DFT results

* tetragonal Ca-Eu-Bi compound CaEuBi (I4/mmm): r²SCAN+rVV10 formation energy per atom -0.98 eV per atom
* rhombohedral barium platinum aluminum phosphide Ba2Pt6AlP (R-3m): r²SCAN principal component of the electric field gradient at the barium site -6.44 ×10²¹ V/m², barium electric field gradient (EFG) asymmetry parameter 0.00, absolute value of the nuclear quadrupole coupling constant of barium 36.7 MHz, frequency of the uppermost Ba NQR line 18.4 MHz, principal component of the electric field gradient at the aluminum site -4.26 ×10²¹ V/m², aluminum electric field gradient (EFG) asymmetry parameter 0.00
* tetragonal Rh-Ti-Al compound Rh2TiAl (I4/mmm): r²SCAN L* 75, CIELAB a* -1, b* 0.00, C* 1
* orthorhombic thallium cadmium indium chloride Tl2CdInCl5 (Immm): r²SCAN+rVV10 shortest Cd–Cl bond length 2.51 Å, shortest Tl–Cl bond length 3.12 Å, shortest In–Cl bond length 3.60 Å
* Y8CoAg2 (Cm): r²SCAN volume 27.7 A^3/atom
* Sc3Zn3Al (Imm2): r²SCAN formation energy per atom -0.39 eV per atom
* orthorhombic V-Co-Ga compound V2Co3Ga3 (Immm): r²SCAN normalized volume derivative of the magnetic moment, (V/M)(dM/dV) 6.54, bulk modulus under hydrostatic loading 160 GPa
* tetragonal protactinium tin nitride PaSnN (P4/nmm): r²SCAN density of states at the Fermi energy including spin-orbit interaction 0.86 per eV per atom
* BiMnBr5 (C2/c): r²SCAN+U+rVV10 shifted to the HSE06 gap b-axis refractive index at 589 nm 2.24, index of refraction at 589 nm along a principal axis tilted 26° from a 2.26, n(589 nm) at 54° from c 2.55
* orthorhombic ruthenium aluminum germanide Ru2AlGe (Pmma): r²SCAN density of states at the Fermi level 0.49 per eV per atom
* orthorhombic Ca-Au-Zn-Al compound CaAuZn2Al (Imm2): r²SCAN real permittivity ε′ at 633 nm -16, imaginary part of the dielectric constant at a wavelength of 633 nm 16
* tetragonal Sc-Pd-Sn compound Sc3Pd4Sn (P4/mmm): r²SCAN bulk elastic modulus 125 GPa